Compound & Symmetry & Method & Result \\
\hline
Na4Si2S5 & #2 & r2SCAN & ⟨V_Bader⟩(Na) 9.6 Å^3; ⟨V_Bader⟩(Si) 9.0 Å^3; ⟨V_Bader⟩(S) 35.6 Å^3 \\
MgTiPt2Bi2 & I-42d & r2SCAN & ⟨V_Bader⟩(Mg) 6.5 Å^3; ⟨V_Bader⟩(Ti) 11.7 Å^3; ⟨V_Bader⟩(Pt) 28.4 Å^3; ⟨V_Bader⟩(Bi) 27.9 Å^3 \\
Rh4CuAl3 & #47 & r2SCAN & ⟨V_Bader⟩(Rh) 19.7 Å^3; ⟨V_Bader⟩(Cu) 10.6 Å^3; ⟨V_Bader⟩(Al) 5.0 Å^3 \\
Y6Ru5Rh & #71 & r2SCAN & ⟨V_Bader⟩(Y) 14.3 Å^3; ⟨V_Bader⟩(Ru) 24.8 Å^3; ⟨V_Bader⟩(Rh) 24.8 Å^3 \\
Sr3Zn2Sn4 & C2/m & r2SCAN & ⟨V_Bader⟩(Sr) 21.5 Å^3; ⟨V_Bader⟩(Zn) 23.6 Å^3; ⟨V_Bader⟩(Sn) 38.8 Å^3 \\
Sr2Zn7In & #115 & r2SCAN & ⟨V_Bader⟩(Sr) 19.6 Å^3; ⟨V_Bader⟩(Zn) 20.6 Å^3; ⟨V_Bader⟩(In) 25.5 Å^3 \\
La2In3Sn & Pmm2 & r2SCAN & ⟨V_Bader⟩(La) 26.4 Å^3; ⟨V_Bader⟩(In) 30.2 Å^3; ⟨V_Bader⟩(Sn) 33.1 Å^3 \\
SrCr5Se8 & #8 & r2SCAN & ⟨V_Bader⟩(Sr) 21.3 Å^3; ⟨V_Bader⟩(Cr) 11.0 Å^3; ⟨V_Bader⟩(Se) 28.4 Å^3 \\